formula & symmetry & observed & functional & remark & result \\
\hline
rhenium boride Re$_{3}$B & Cmcm, No. 63 & - & optB86b-vdW & from a calculation that gave no moduli & elastic constant C$_{11}$ 599 GPa; elastic constant C$_{12}$ 273 GPa; elastic constant C$_{13}$ 268 GPa; elastic constant C$_{33}$ 564 GPa; elastic constant C$_{44}$ -51.5 GPa; elastic constant C$_{66}$ 236 GPa \\
aluminum iodide & P2$_{1}$/c, No. 14 & - & r2SCAN meta-GGA & - & unit-cell edge length a 9.841 Å; b 6.325 Å; length of lattice vector c 12.265 Å; crystallographic angle β 108.08 ° \\
molybdenum & - & a = 3.147 Å (powder, 298 K, X-ray diffraction) & vdW-DF-cx & - & unit-cell edge length a 3.135 Å \\
titanium tetrachloride & P2$_{1}$/c, No. 14 & - & vdW-DF3-opt2 & - & unit-cell edge length a 9.533 Å; b 6.389 Å; length of lattice vector c 9.547 Å; crystallographic angle β 102.10 ° \\